Compound	Symmetry	System	Functional	Remark	Result
InGaAsSb	P3m1	neutral Sb-on-Ga antisite defect (Sb$_{Ga}$), calculated in a cell of 36 atoms	HSE03	doubtful: the run may have ended in a false, metastable or unconverged electronic or spin state	total spin moment per cell 0.093 μ_B; maximum site-projected spin moment 0.002 μ_B
CaTaO$_{3}$	Pm-3m	neutral O vacancy (V$_{O}$), calculated in a cell of 40 atoms	DFT-PBEsol	-	near-Fermi-level density of states (DOS, window half-width ≈ 0.4 eV) 0.206 states/eV per atom
CdInAlO$_{4}$	Cm	neutral Al-on-In antisite defect (Al$_{In}$), 28-atom supercell, -1.6% in-plane biaxial strain, (11-20)-oriented in the ordered crystal's frame, pure-element reservoirs	PBEsol+D3(BJ)	doubtful: it includes the strain energy of another functional's geometry	formation energy E$_{f}$ -2.85 eV
SnGe3Si2N8	Pm	C substituting for N (site 1 of 8), 6.25% C	DFT-PBEsol	doubtful	calculated largest spacing between adjacent energy levels near the Fermi level 0.819 eV
SrAl2Si2	P-3m1	(11-20) surface, 6.3 Å film	DFT-PBE	-	vacuum work function 3.77 eV
(001)-oriented Ruddlesden-Popper barium orthoplumbate surface	-	film 20.1 angstroms in thickness	LDA (VWN)	-	calculated direct band gap 1.239 eV
(010)-oriented Al$_{5}$InN$_{6}$ surface	C2/m	film 4.4 angstroms in thickness	DFT-PBEsol	-	⟨d$_{NN}$⟩ 2.028 Å; film thickness measured between the outermost atomic centers 2.999 Å; shortest interatomic distance 1.960 Å
CoNi$_{3}$Si$_{4}$	Pm	-	PET-OMat-S (machine-learned potential)	-	atomic volume 12.0 Å³/atom
(010)-oriented InGaSb$_{2}$ surface	Cm	film 14.1 angstroms in thickness	AM05	doubtful: it includes the strain energy of another functional's geometry	surface energy γ 0.41 J/m²
(111)-oriented fluorite-type cobalt disilicide surface	-	film 6.1 angstroms in thickness	DFT-PBE	doubtful: it includes the strain energy of another functional's geometry	surface energy γ 1.38 J/m²
GeSb2Te4	-	sheet	DFT-PBE	-	CBM depth below vacuum 4.15 eV
(11-20)-oriented Al$_{2}$CS surface	R3m	film 6.9 angstroms in thickness	DFT (LDA)	-	CBM depth below vacuum 3.85 eV